Compound	Symmetry	Theory	Mean distance from the Pb site to its 5 nearest neighbours [Å]
monoclinic Mg2PbGeO4	Cm, No. 8	r²SCAN	2.355
monoclinic Pb2LaNbO6	C2/m, No. 12	HSE	2.585
Pb2BiTaO6	C2/m	GGA-PBEsol	2.551